Simulation summary

* hexagonal NbCo (P6_3/mmc, hexagonal), (10-10) surface plane, thickness t = 8.6 Å: DFT-HSE06 (remark: doubtful: it includes the strain energy of another functional's geometry) surface energy 2.8 J/m2